Calculated properties

| crystal | case | theory | remark | smallest principal value of the zero-frequency dielectric tensor | middle eigenvalue of the static dielectric tensor | static relative permittivity ε_r (maximum principal value) |
|---|---|---|---|---|---|---|
| perovskite SrTiO3 with 1 Sr replaced by Na and 1 Ti by Ta in a supercell of 8 formula units | one quasi-random cell, stress-free, space group Cm, pseudocubic axes a ≤ b ≤ c, single domain at 0 K and fixed strain | LDA | the same calculation in r2SCAN+rVV10 missed its lab check; a very soft mode makes the permittivity uncertain along one axis; the cell is polar, so this may be a frozen ferroelectric's response; its symmetry isn't settled; omits the quantum motion that keeps real SrTiO3 non-polar | 116 | 238 | 248 |
| perovskite-type KTaO3 | (110) film at 0% biaxial strain, space group Pm-3m, pseudocubic axes a ≤ b, single domain at 0 K and fixed strain | LDA | the same calculation in r2SCAN+rVV10 missed its lab check; the soft mode is very sensitive to the pseudopotentials | 157 | 158 | 161 |